First-principles data

FeInSn2O6 (R3) | r²SCAN | crystallographic density D_x: 6.70 g/cm^3 | E_compound − E_competing phases: 192 meV/atom | energy of cohesion: 4.60 eV/atom | density of states at the Fermi energy: 0.21 per eV per atom
ThMn3NiP12 (R-3) | r²SCAN | crystallographic density D_x: 5.63 g/cm^3 | E_compound − E_competing phases: 38 meV/atom | energy of cohesion: 4.11 eV/atom | density of states at the Fermi energy: 0.03 per eV per atom
Na4CdP2 (R-3m) | r2SCAN+rVV10 | crystallographic density D_x: 2.44 g/cm^3 | E_compound − E_competing phases: 19 meV/atom | energy of cohesion: 2.29 eV/atom
ZnAl2GeSb4 (I-4) | r2SCAN+rVV10 | crystallographic density D_x: 4.92 g/cm^3 | E_compound − E_competing phases: 22 meV/atom | energy of cohesion: 3.17 eV/atom